{"formula": "NiLaMgSi2", "sg": "I-4m2, tetragonal", "xc": "r2SCAN meta-GGA", "resistivity from phonons at 300 K (in the basal plane) [μΩ cm]": 16.89, "resistivity from phonons at 300 K (along c) [μΩ cm]": 24.02, "electron-phonon coupling constant λ": 0.223, "electrons' mean free path at 300 K [nm]": 11.81}
{"formula": "CuPt2Zr", "sg": "I4/mmm, tetragonal", "case": "at the lattice parameters of TiPt2Cu", "xc": "DFT (PBEsol)", "resistivity from phonons at 300 K (in the basal plane) [μΩ cm]": 10.33, "resistivity from phonons at 300 K (along c) [μΩ cm]": 4.428, "electron-phonon coupling constant λ": 0.157, "electrons' mean free path at 300 K [nm]": 17.88}
{"formula": "SnV", "sg": "I4/mmm, tetragonal", "xc": "DFT (PBEsol)", "resistivity from phonons at 300 K (in the basal plane) [μΩ cm]": 30.27, "resistivity from phonons at 300 K (along c) [μΩ cm]": 223.0, "electron-phonon coupling constant λ": 0.456, "electrons' mean free path at 300 K [nm]": 3.513}
{"formula": "MgLa2Al7", "sg": "P-4m2", "xc": "r2SCAN meta-GGA", "resistivity from phonons at 300 K (in the basal plane) [μΩ cm]": 43.23, "resistivity from phonons at 300 K (along c) [μΩ cm]": 31.84, "electron-phonon coupling constant λ": 0.527, "electrons' mean free path at 300 K [nm]": 4.529}
{"formula": "Cu2SrGe", "sg": "R-3m, rhombohedral", "case": "at the lattice parameters of SrCu2Sn", "xc": "DFT (PBEsol)", "resistivity from phonons at 300 K (in the basal plane) [μΩ cm]": 25.04, "resistivity from phonons at 300 K (along c) [μΩ cm]": 66.03, "electron-phonon coupling constant λ": 0.445, "electrons' mean free path at 300 K [nm]": 7.215}
{"formula": "Ti2W2Ta", "sg": "I4/mmm, tetragonal", "case": "at the lattice parameters of TaW2Mo2", "xc": "r2SCAN meta-GGA", "resistivity from phonons at 300 K (in the basal plane) [μΩ cm]": 39.90, "resistivity from phonons at 300 K (along c) [μΩ cm]": 80.43, "electron-phonon coupling constant λ": 1.583, "electrons' mean free path at 300 K [nm]": 1.808}
{"formula": "TaWMoAs3", "sg": "R3", "case": "on the lattice of TaWMoP3", "xc": "r2SCAN meta-GGA", "resistivity from phonons at 300 K (in the basal plane) [μΩ cm]": 19.41, "resistivity from phonons at 300 K (along c) [μΩ cm]": 9.325, "electron-phonon coupling constant λ": 0.283, "electrons' mean free path at 300 K [nm]": 8.371}
{"formula": "PtMgBaGe2", "sg": "I-4m2, tetragonal", "xc": "r2SCAN meta-GGA", "resistivity from phonons at 300 K (in the basal plane) [μΩ cm]": 32.87, "resistivity from phonons at 300 K (along c) [μΩ cm]": 40.62, "electron-phonon coupling constant λ": 0.485, "electrons' mean free path at 300 K [nm]": 5.851}